Computed values

a-InGaZnO4, Zn atom (bonded to 4 O and 1 H; to 4 O without the defect; 1.82 Å from the defect) at interstitial H (charge -1; as H on metal; nearest metals Ga at 1.6 Å, Zn at 1.8 Å, Zn at 2.9 Å, Ga at 3.1 Å and Zn at 3.5 Å); r²SCAN (remark: such values missed their lab check; a learned potential made the glass; usually not the lowest form at this charge; includes a lasting rearrangement of the glass; the sign means little, as η is near 1); quadrupole coupling C_Q of ⁶⁷Zn: -12.4 MHz; field-gradient asymmetry η: 0.97